DFT results

At the r²SCAN+SOC level, bismuth copper oxysulfide (P4/nmm) (remark: The undoped crystal's own electrons and holes change the coefficient by 10 μV/K or more up to 10¹⁹ per cm³ at 600 K and up to 10²⁰ at 900 K, and the second set's often at heavier doping and lower temperature too. Those values, of which some even have their sign reversed, hang on the gap, and on giving electrons and holes the same relaxation time. r2SCAN usually makes a gap too narrow. HSE06 gives these bands a gap of 0.97 eV) shows a undoped Seebeck coefficient (300 K) of -288 μV/K, a undoped Seebeck coefficient (600 K) of -176 μV/K and a undoped Seebeck coefficient (900 K) of -150 μV/K.

At the DFT-r2SCAN level, Gd2IrO6 (P212121) shows a rms displacement at 298 K (O, a) of 0.088 Å, a rms displacement at 298 K (O, b) of 0.089 Å and a rms displacement at 298 K (O, c) of 0.084 Å.

According to r²SCAN+U, SrCr2SnO6 (R3) has a rms displacement at 298 K (O, c) of 0.075 Å and a rms displacement at 298 K (O, perpendicular to c) of 0.070 Å.

According to r²SCAN+rVV10, Cs2AgInCl6 double perovskite (Fm-3m) has a vibrational free energy (50 K) of 20 meV/atom, a vibrational free energy (100 K) of 13 meV/atom, a vibrational free energy (200 K) of -16 meV/atom, a vibrational free energy (298 K) of -57 meV/atom, a vibrational free energy (600 K) of -225 meV/atom and a vibrational free energy (1000 K) of -507 meV/atom.